Sr₇Mn₄O₁₅ (P2₁/c, no. 14) by r²SCAN+U -> valence-band separation Ev1 − Ev2 within the VBM spin channel 0.00 eV
gamma-FeO₂H (Cmcm, no. 63) by r²SCAN+U -> valence-band separation Ev1 − Ev2 within the VBM spin channel 0.00 eV
Cr₂RuSe₄ (P1̄, no. 2) by r²SCAN -> valence-band separation Ev1 − Ev2 within the VBM spin channel 0.15 eV
Mg₃₀AlTiO₃₂ (P4/mmm, no. 123) by r²SCAN+U -> valence-band separation Ev1 − Ev2 within the VBM spin channel 0.19 eV
C₃₂H₂₀Cu₂Mo₄N₄O₁₇ (P1̄, no. 2) by r²SCAN+rVV10 -> valence-band separation Ev1 − Ev2 within the VBM spin channel 0.01 eV, absolute energy difference between the majority- and minority-spin VBMs 0.10 eV
Gd2UO6 (Immm) by r²SCAN -> valence-band separation Ev1 − Ev2 within the VBM spin channel 0.50 eV
Cs2RbVOF5 (I4mm) by r²SCAN+U -> valence-band separation Ev1 − Ev2 within the VBM spin channel 2.28 eV, absolute energy difference between the majority- and minority-spin VBMs 2.44 eV
RbSn2MoF8 (P-1) by r²SCAN+U -> valence-band separation Ev1 − Ev2 within the VBM spin channel 0.25 eV